First-principles data

BaAg3Ga2 in Cmcm; DFT (r2SCAN); interband ε2 (0.5 eV) 71; interband ε2 (0.75 eV) 50; interband ε2 (1 eV) 38; interband ε2 (1.25 eV) 31; interband ε2 (1.5 eV) 26; interband ε2 (2 eV) 15
monoclinic CaLa3Ir in P21; DFT (r2SCAN); plasma frequency 1.53 eV; rms Fermi velocity 1.88 ×10⁵ m/s; resistivity times mean free path 42.7 ×10⁻¹⁶ Ω m²; lowest plasma frequency 1.29 eV; highest plasma frequency 1.73 eV; resistivity times mean free path along best axis 35.5 ×10⁻¹⁶ Ω m²
rhombohedral Y8As4PS3 in R-3m; DFT (r2SCAN); interband ε2 (0.5 eV) 2.5; interband ε2 (0.75 eV) 0.99; interband ε2 (1 eV) 0.54; interband ε2 (1.25 eV) 0.37; interband ε2 (1.5 eV) 0.33; interband ε2 (2 eV) 2.9
YRuGa4 in Pmma; DFT (r2SCAN); field gradient Vzz (Y) 5.80 ×10²¹ V/m²; field gradient's asymmetry (Y) 0.77; field gradient Vzz (Ru) 1.23 ×10²¹ V/m²; field gradient's asymmetry (Ru) 0.05; quadrupole coupling size (Ru) 13.7 MHz; highest NQR line (Ru) 4.11 MHz
rhombohedral rhodium(III) fluoride (RhF3) in R-3c; DFT (r2SCAN); hole mass (in the ab plane) 3.7 m_e; hole mass (along c) 3.2 m_e
Ca2CuZn4Si3 in P-4m2; DFT (r2SCAN); bulk modulus 80 GPa
monoclinic MgPdTe in C2; DFT (r2SCAN); calculated band gap 0.2 eV
hexagonal C9H14AgN5S3 in P63/m; r2SCAN+rVV10; gap slope with pressure -33.1 meV/GPa; calculated gap slope with log volume 0.82 eV; calculated least direct gap slope with log volume 0.82 eV; hydrostatic bulk modulus 24.8 GPa
tetragonal NiMnN2 in I-42d; DFT (r2SCAN); net moment 0.2 μB/atom
tetragonal Sc4Pd3Ag in P4/mmm; DFT (r2SCAN); wavelength (dip in reflectance) 460 nm; reflectance (dip in reflectance) 22 %
monoclinic NaTl3Se2 in C2/m; r2SCAN+rVV10; mean Bader charge (Na) 0.83 e; mean Bader charge (Tl) 0.42 e; mean Bader charge (Se) -1.05 e
monoclinic Sr3TiTa4O15 in Pc; DFT (r2SCAN); volume 13 Å³/atom
C13H20O7 in P21; r2SCAN+rVV10; volume 8 Å³/atom
FePd6In in P4/mmm; DFT (r2SCAN); bulk modulus 171 GPa
Nb6Ru2Al in C2/m; DFT (r2SCAN); resistivity times mean free path along worst axis 19.6 ×10⁻¹⁶ Ω m²
orthorhombic Y5IrIn2 in Pnma; DFT (r2SCAN); states at the Fermi level per eV per atom of its element (Y 4d) 0.55; states at the Fermi level per eV per atom of its element (Ir 5d) 0.11; states at the Fermi level per eV per atom of its element (In 5s) 0.009; states at the Fermi level per eV per atom of its element (In 5p) 0.41